hexagonal As2La5Sb2Te in P63/mmc / r2SCAN / shear modulus 34 GPa / Young's modulus 86 GPa
rhombohedral Re2SnTa5W2 in R-3m / r2SCAN / shear modulus 115 GPa / Young's modulus 300 GPa
triclinic Al4Cu3O12Y in P-1 / r2SCAN / shear modulus 128 GPa / Young's modulus 324 GPa
orthorhombic NiRe2W in Cmcm / r2SCAN / shear modulus 134 GPa / Young's modulus 354 GPa